First-principles data

| Formula | Symmetry | System | Theory | Result |
|---|---|---|---|---|
| PtPbTeO6 | P-31c, trigonal | - | DFT-r2SCAN | average volume per atom 14.4 Å³/atom |
| Cd3Te2Se | Cc, monoclinic | - | r²SCAN+rVV10, without spin-orbit coupling, averaged at 300 K, over all directions | average effective mass of holes 0.65 mₑ |
| scheelite-type BaMoO4 | I41/a | (112) surface | DFT-r2SCAN | surface energy γ 0.50 J m-2 |
| BiAg3F6 | P21/c, monoclinic | - | r²SCAN+rVV10 | magnetic moment per atom 0.00 μ_B/atom |